Simulation summary

bilayer of GaSe-type In2SSe (S-In-In-Se from the bottom) in AbbA BaaB stacking, site order: bottom to top, uppercase = anion by optB86b-vdW (remark: not checked against measurements; sensitive to the choice of valence shells) -> vertical distance between the nearest atomic planes of adjacent layers 3.031 Å
PtSSe (S-Pt-Se from the bottom) on SnS2 bilayer with both layers on AbC sites, stacking written from the bottom layer up, anion sites capitalized, lattice mismatch fully accommodated by strain by r2SCAN+rVV10 (remark: not checked against measurements) -> vertical distance between the nearest atomic planes of adjacent layers 2.902 Å, ΔV (top vacuum − bottom vacuum) 561.6 mV, rigid-layer shear mode frequency 19.9 cm-1, layer-breathing mode (LBM) frequency for rigid layers 28.2 cm-1, bottom-to-top interlayer electron transfer Δn 4.55 ×10¹² cm⁻²
SnS2-supported SnSSe layer (S-Sn-Se upward) in AbC AcB registry, stacking written from the bottom layer up, anion sites capitalized, lattice mismatch fully accommodated by strain by optB86b-vdW (remark: not checked against measurements; sensitive to the choice of valence shells) -> vertical distance between the nearest atomic planes of adjacent layers 2.928 Å
SnS2-supported ZrSSe layer (S-Zr-Se upward) in AbC AcB registry, stacking written from the bottom layer up, anion sites capitalized, lattice mismatch fully accommodated by strain by optB86b-vdW (remark: not checked against measurements; sensitive to the choice of valence shells) -> vertical distance between the nearest atomic planes of adjacent layers 3.018 Å